Simulation summary

Q: What does r2SCAN give for the (530) surface of SrNi5 (Cmcm)?
A: The surface energy is 1.35 J/m².

Task: estimate the r2SCAN result for the (20-3) surface of Mg2MnNi2Ga (C2).
Answer: surface energy 1.53 J/m²

Q: What does r2SCAN give for the (110) surface of rock-salt PbSe (Fm-3m)?
A: The surface energy is 0.31 J/m².

Q: What does r2SCAN+rVV10 give for a (0001)-oriented La$_{2}$SI$_{2}$ surface (#166)?
A: The surface energy is 0.11 J/m².

Task: estimate the r2SCAN+rVV10 result for a (001)-oriented NiF$_{2}$ surface (#60).
Answer: surface energy 1.03 J/m²

Q: What does r2SCAN give for the (001) surface of Ca2Fe3IrGe4 (P1)?
A: The surface energy is 1.12 J/m².

Q: What does r2SCAN give for a (0001)-oriented Ni$_{3}$Ge$_{2}$ surface (#166) (no spin)?
A: The surface energy is 1.43 J/m².

Task: estimate the r2SCAN+rVV10 result for a (101)-oriented SmTaON$_{2}$ perovskite surface.
Answer: surface energy 1.89 J/m²

Task: estimate the r2SCAN result for a (021)-oriented LiTaNb$_{2}$N$_{4}$ surface (#60).
Answer: surface energy 2.41 J/m²

Task: estimate the r2SCAN result for a (10-1)-oriented Co$_{3}$NiAlSi$_{3}$ surface (#1) (no spin).
Answer: surface energy 2.23 J/m²

Task: estimate the r2SCAN result for the (100) surface of Li5MgNi2ScIrO10 (C2) (remark: perhaps lowered by a distortion).
Answer: surface energy 1.72 J/m²

Task: estimate the r2SCAN result for a (1-11)-oriented Mg$_{2}$TiNbO$_{5}$N surface (#2).
Answer: surface energy 1.25 J/m²

Q: What does r2SCAN+rVV10 give for a (113)-oriented TiMoCo$_{2}$Ge$_{2}$ surface (#112) (no spin) (remark: may be polar)?
A: The surface energy is 2.85 J/m².

Task: estimate the r2SCAN result for a (110)-oriented MnCoRhSi surface (#216).
Answer: surface energy 2.04 J/m²

Q: What does r2SCAN give for the (001) surface of AgH2F3 (C2/c)?
A: The surface energy is 0.12 J/m².

Q: What does r2SCAN give for the (100) surface of Pa3N4 (I-43d)?
A: The surface energy is 1.30 J/m².

Q: What does r2SCAN give for the (011) facet of K$_{8}$Pb$_{2}$O$_{7}$(O$_{2}$) (#1)?
A: The surface energy is 0.37 J/m².

Q: What does r2SCAN give for a (01-15)-oriented Na$_{2}$CoAlO$_{4}$ surface (#166) (no spin)?
A: The surface energy is 1.24 J/m².

Q: What does r2SCAN+U give for a (10-14)-oriented Mn$_{2}$FeRuO$_{6}$ surface (#146)?
A: The surface energy is 1.22 J/m².

Q: What does r2SCAN give for a (010)-oriented FeB surface (#63)?
A: The surface energy is 2.42 J/m².

Task: estimate the r2SCAN result for the (121) surface of Cs5Ge2TeS6 (P-1).
Answer: surface energy 0.16 J/m²

Task: estimate the r2SCAN result for a (010)-oriented Cd$_{3}$InCr$_{8}$AsS$_{15}$ surface (#6) (remark: may be polar).
Answer: surface energy 0.91 J/m²

Q: What does r2SCAN give for the (021) surface of Pt3Ga2As (Pnma)?
A: The surface energy is 1.14 J/m².

Task: estimate the r2SCAN result for a (100)-oriented La$_{2}$Ni$_{2}$In surface (#55) (no spin).
Answer: surface energy 1.08 J/m²